With PBEsol, we obtain for the band of the Si-H stretch of SiH bonded to three Si (2 modes per cell) at the reacting site before the step PH3(g) → PH2* + H* (at two bonded surface atoms (bare Si and bare Si)) on otherwise H-terminated Si(110) (1.3 nm² cell) (remark: not checked against measurements) an infrared band strength per cell for out-of-plane polarisation of 16 km/mol.